DFT results

the FeYSr3O6 (11-20) surface (R-3c) (outermost layer 2 Sr, subsurface 2 O, from the bulk band edges) was studied in r2SCAN+U, where its E_vac − E_CBM equals 1.06 eV.

Within HSE06, the (01-12) surface of WMoF6 (R-3) (ending in 2 F over WMo, from the bulk band edges) is found to have an E_vac − E_CBM of 2.46 eV.

the PbCl2-type europium(II) chloride (100) surface (outermost layer Cl, subsurface Cl, from the bulk band edges) was studied in HSE06, where its E_vac − E_CBM equals 3.09 eV.

Within r²SCAN, the barium sulfate (100) surface (Pnma) (outermost layer O (out of 3 O), subsurface S, 2 O (out of 3 O), BaO, BaO and 3 O, from the bulk band edges) is found to have an E_vac − E_CBM of 1.67 eV.

Within r2SCAN+rVV10, the In3RbS5 (101) surface (P2/m) (outermost layer half a plane of Rb, subsurface Rb and S, from the bulk band edges) is found to have an E_vac − E_CBM of 3.06 eV.

The (100) surface of CuTi2O5 (C2/c) (ending in O over Ti, from the bulk band edges) was studied in HSE06, where its E_vac − E_CBM equals 3.93 eV.

The (100) surface of Bi12TiO20 (I23) (ending in 2 O over 4 Bi, from the bulk band edges) was studied in HSE06, where its E_vac − E_CBM equals 2.56 eV.

the cadmium diarsenide (100) surface (I4_122) (outermost layer As, subsurface 2 Cd, from the bulk band edges) was studied in HSE06, where its E_vac − E_CBM equals 4.57 eV.

Within r²SCAN, the Na2MnN4H8 (010) surface (P2_1/c) (outermost layer half a plane of H, subsurface H, H, N, H, N, Na, H, Mn, N, NaH, H, N, H, H, N, H, NaH, N, Mn, H, Na, N, H, N, H, H, 2 H and H, from the bulk band edges) is found to have an E_vac − E_CBM of 1.67 eV.

Within HSE06, the C10H8Br4CdN2 (11-2) surface (P2_1/c) (outermost layer HBr (out of HBr2), subsurface N, from the bulk band edges) is found to have an E_vac − E_CBM of 2.71 eV.

Within HSE06, the Cs3SbS3 (210) surface (P2_13) (outermost layer Cs, subsurface 2 S, from the bulk band edges) is found to have an E_vac − E_CBM of 0.86 eV.

the ScLaF6 (100) surface (Fm-3m) (outermost layer F, subsurface LaScF4, from the bulk band edges) was studied in r²SCAN, where its E_vac − E_CBM equals 3.40 eV.

The (001) surface of chalcostibite CuSbS2 (Pnma) (ending in Sb over S, from the bulk band edges) was studied in HSE06, where its E_vac − E_CBM equals 3.30 eV. Measurements on CuSbS2 (Pnma) find an electron affinity of 3.43 eV (XPS).

the BiSrS2F (112) surface (P4/nmm) (outermost layer SrS, subsurface Bi, from the bulk band edges) was studied in r2SCAN+rVV10, where its E_vac − E_CBM equals 3.78 eV.

the ScInB2O6 (01-12) surface (R-3) (outermost layer half a plane of B2O2, subsurface 2 O, from the bulk band edges) was studied in r²SCAN, where its E_vac − E_CBM equals 3.35 eV.

Within HSE06, the ordered Cd0.5Zn0.5GeP2 (110) surface (I-4) (outermost layer P, subsurface ZnGe, from the bulk band edges) is found to have an E_vac − E_CBM of 3.91 eV.

Within r²SCAN, the (001) surface of RhPS (Pca21) (ending in P over Rh, from the bulk band edges) is found to have an E_vac − E_CBM of 4.51 eV.

Within HSE06, the 3R-molybdenum diselenide (0001) surface (outermost layer Se, subsurface Mo, from the bulk band edges) is found to have an E_vac − E_CBM of 3.89 eV.

Within r²SCAN, the (100) surface of Rb3NaTiO4 (P21/c) (ending in Rb over O, from the bulk band edges) is found to have an E_vac − E_CBM of -0.60 eV.

The (101) surface of C10H12CdN4O4 (P-1) (ending in OH (out of C2O2N2H4) over C (out of CH), C and H, from the bulk band edges) was studied in r2SCAN+rVV10, where its E_vac − E_CBM equals 2.35 eV.

Within HSE06, the (001) surface of YAgTe2 (P-421m) (ending in 2 Te over Y, from the bulk band edges) is found to have an E_vac − E_CBM of 3.70 eV.

Within r²SCAN, the cubic gadolinia (110) surface (outermost layer GdO2, subsurface O, from the bulk band edges) is found to have an E_vac − E_CBM of 1.01 eV. Experimentally, Gd2O3 (Ia-3) has an electron affinity of 2.5 eV.

the InSb2S4F (20-1) surface (C2/m) (outermost layer 2 S, subsurface Sb, from the bulk band edges) was studied in r2SCAN+rVV10, where its E_vac − E_CBM equals 4.36 eV.

Within r²SCAN, the AlSr3HO4 (112) surface (I4/mcm) (outermost layer half a plane of Sr4O2, subsurface 2 O, from the bulk band edges) is found to have an E_vac − E_CBM of -2.06 eV.

Within HSE06, the Y5Gd11O24 (001) surface (C2) (outermost layer GdO3, subsurface GdY, from the bulk band edges) is found to have an E_vac − E_CBM of 0.28 eV.

Within r2SCAN+U, the NbMnO4 (010) surface (C2/m) (outermost layer NbMnO4, subsurface NbMnO4, from the bulk band edges) is found to have an E_vac − E_CBM of 5.19 eV.

the Y2O4 (010) surface (C2/m) (outermost layer YO2, subsurface YO2, from the bulk band edges) was studied in HSE06, where its E_vac − E_CBM equals -0.14 eV.

The (001) surface of SrSiO3 (P212121) (ending in O over Sr, from the bulk band edges) was studied in r²SCAN, where its E_vac − E_CBM equals 0.61 eV.

Within r2SCAN+rVV10, the AlCuCOCl4 (001) surface (P-1) (outermost layer Cl, subsurface Cl and CuAlCO, from the bulk band edges) is found to have an E_vac − E_CBM of 3.64 eV.

the CrBa2O3F (001) surface (P4/nmm) (outermost layer F, subsurface Ba, from the bulk band edges) was studied in r2SCAN+U, where its E_vac − E_CBM equals -0.49 eV.

Within r2SCAN+U, the CrCoY2O6 (11-3) surface (P2_1/c) (outermost layer 3 O, subsurface O, from the bulk band edges) is found to have an E_vac − E_CBM of 4.08 eV.

the V2TiO4 (311) surface (Fd-3m) (outermost layer 4 O, subsurface Ti, 3 V, Ti, 4 O and V, from the bulk band edges) was studied in HSE06, where its E_vac − E_CBM equals 2.25 eV.